Simulation summary

HISS run on HfZrO₄ (hafnium zirconate) [Pc], oxygen divacancy (V_O–V_O), on the O site with 2 Hf + 1 Zr neighbours at a mean 2.11 Å and the O site with 2 Hf + 2 Zr neighbours at a mean 2.19 Å, net spin 0 μB at charge +2 and 1 μB at charge +1 (remark: this method missed its lab check) finished: transition level above valence band (+2/+1) = 4.47 eV, transition level below conduction band (+2/+1) = 2.02 eV
PBEsol on r2SCAN geometries run on metal-insulator-metal structure with Mo(110) electrodes and an amorphous Al₂O₃ dielectric, model's 29 Al atoms bonded to four O in the amorphous Al2O3 in a stack (remark: atoms' shifts narrowly missed their lab check; one small model of the interface; the stack has a lower, rebuilt form; the shift's zero is unsure by a few tenths of an eV; the frozen core made Al's shifts 12% off in test molecules) finished: mean initial-state Al 2p binding-energy shift (relative to the mean line 3 to 5.5 Å from the metal in the amorphous Al2O3) = -0.07 eV, lowest initial-state Al 2p binding-energy shift (relative to the mean line 3 to 5.5 Å from the metal in the amorphous Al2O3) = -0.66 eV, highest initial-state Al 2p binding-energy shift (relative to the mean line 3 to 5.5 Å from the metal in the amorphous Al2O3) = 0.64 eV
LAK on r2SCAN geometries run on a-InGaZnO (In:Ga:Zn = 2:1:1), O atom (bonded to 1 In and 2 Ga; 2.70 Å from the defect) at an O vacancy holding one H (charge +1; as H on metal; the missing O was bonded to 3 In; nearest metals In at 1.9 Å, In at 2.1 Å, In at 2.3 Å, In at 3.1 Å and Ga at 3.3 Å) (remark: such values missed their lab check; a learned potential made the glass) finished: quadrupole coupling C_Q of ¹⁷O = 2.94 MHz
PBE0-D3(BJ)//ωB97X-D3(BJ) run on the gas-phase protolysis BBr(OCH3)2 + CH3OH → B(OCH3)3 + HBr finished: reaction enthalpy at 298 K = -48.5 kJ/mol
LAK on r2SCAN geometries run on a-In-Zn-O (cation ratio In:Zn = 2:1), O atom (bonded to 2 In and 2 Zn; 3.89 Å from the defect) at an O vacancy (charge +2; the missing O was bonded to 4 In; nearest metals In at 2.4 Å, In at 2.4 Å, In at 2.7 Å, In at 2.9 Å and Zn at 3.6 Å) (remark: such values missed their lab check; a learned potential made the glass) finished: quadrupole coupling C_Q of ¹⁷O = -2.21 MHz
harmonic transition-state theory on RPBE//rev-vdW-DF2 run on dissociation of adsorbed Si₂H₆ into adsorbed SiH₃SiH₂ and H on PF₃-precovered Co/Si-terminated CoSi(100) (4.3 PF₃/nm²), 1.17 nm² cell finished: log10 of the forward rate constant in s⁻¹ (200 °C) = 9.9, log10 of the forward rate constant in s⁻¹ (300 °C) = 10.4, log10 of the forward rate constant in s⁻¹ (400 °C) = 10.7, log10 of the backward rate constant in s⁻¹ (300 °C, per site at unit coverages) = 13.1, log10 of the reaction probability per collision from the gas (300 °C, if the layer doesn't block it) = -7.1
harmonic transition-state theory on r2SCAN+rVV10//rev-vdW-DF2 run on reaction CH3* → CH2* + H* on Al-terminated Al3Ta(110) precovered with 8.6 CH3 per nm², 1.4 nm² cell (remark: the same calculation in rev-vdW-DF2 missed its lab check on clean surfaces' barriers; the layer has a lower arrangement that the search missed; the layer rearranges into a higher form than its reference, and a lower one may exist; a lower path, on which other bonds change too, may exist; the barrier may be too low, as DFT didn't follow the whole path) finished: log10 of the forward rate constant in s⁻¹ (200 °C) = 5.8, log10 of the forward rate constant in s⁻¹ (300 °C) = 7.0, log10 of the forward rate constant in s⁻¹ (400 °C) = 7.9
r²SCAN run on Ge (germanium), O-Si pair (Oᵢ–Si_Ge), at the measured lattice, charge 0, Cs symmetry finished: bond length O-Si (at the defect, 64-site cell, one k-point) = 1.609 Å, net spin moment = 0 μB
r2SCAN+rVV10 on rescaled rev-vdW-DF2 geometries run on atomic F on the Sc-terminated ScSi(010) surface, axes c < a < b, 1.7 F atoms/nm², most stable site (remark: the same calculation in rev-vdW-DF2 missed its lab check on pure metals) finished: adsorption energy (F taken from gaseous HF minus ½ H2, negative if exothermic) = -2.45 eV
HSE06 (relaxed in HSE06) run on O₂ interstitial in amorphous Ga-Zn oxide with a cation ratio of Ga:Zn = 1:2, mean over sites beside voids (remark: a learned potential made the glass; not checked against measurements, and a related check on crystals missed) finished: transition level below conduction band (0/-2) = 0.72 eV, transition level below conduction band (0/-1) = 0.75 eV, transition level below conduction band (-1/-2) = 0.69 eV
r²SCAN run on a-InGaZnO (In:Ga:Zn = 1:3:2), Zn atom (bonded to 4 O; 3.84 Å from the defect) at interstitial H (charge +1; as a hydroxyl; nearest metals Ga at 2.4 Å, Zn at 2.6 Å, In at 3.0 Å, Ga at 3.1 Å and Zn at 3.3 Å) (remark: such values missed their lab check; a learned potential made the glass) finished: quadrupole coupling C_Q of ⁶⁷Zn = 19.4 MHz, field-gradient asymmetry η = 0.66
rev-vdW-DF2 run on F atom transfer from adsorbed AlF₂ to the Al-terminated NiAl(100) surface, leaving AlF* (remark: this method puts whole depositions too far uphill) finished: reaction energy (each species adsorbed separately) = -0.36 eV
ωB97M-V//ωB97X-D3(BJ) run on gaseous Mo(acac)3, name: tris(acetylacetonato)molybdenum (remark: not checked against measurements; spin-contaminated) finished: vertical electron affinity = 0.18 eV, adiabatic electron affinity = 0.39 eV, anion vertical detachment energy = 0.65 eV
GGA-PBEsol run on hydroxylated (101) face of α-cristobalite SiO₂ with 4.9 OH nm⁻² present as single silanols, band of the bend of OH bonded to Si (mixed with the motion of the slab's own bonds; Si-O stretch of OH bonded to Si; the lower in wavenumber of 2 such; 2 modes per cell) at the reacting site before the step O-HfCl3* + HCOOH → O-HfCl2(O2CH)* + HCl (earlier: HfCl4 binds at O-H and loses Cl as HCl), 1.6 nm² cell (remark: not checked against measurements; less sure, as it couples to atoms that were held) finished: infrared intensity (per cell, field normal to the surface) = 110 km/mol
ωB97M-V/SMD//B3LYP-D4 run on first intermediate for Si-N bond breaking with aqueous OH⁻ as the etching species (SiCN represented by the SiF₃-N(CH₃)SiH₃ cluster), 3 further explicit waters, etchant at 1 mol/L, associative path; at this point: adduct finished: Si-N Wiberg bond order (bond to the leaving group) = 0.74, intrinsic atomic orbital charge on the central Si = 1.94 e, intrinsic atomic orbital charge on the leaving N = -1.03 e, Si-O Wiberg bond order (new bond) = 0.67
rev-vdW-DF2 with HSE06 band edges run on rhombohedral dibismuth triselenide [R3̄m], Ag in an interstitial position (Agᵢ), with the pure elements as reservoirs (remark: a lower state may be missing; not checked against measurements) finished: formation energy with Fermi level in mid gap = 0.20 eV, most stable charge with Fermi level in mid gap = 1 e